First-principles data

* SrCu2Ga2 [I4/mmm]: DFT (r2SCAN) net magnetic moment 0.00 μB per atom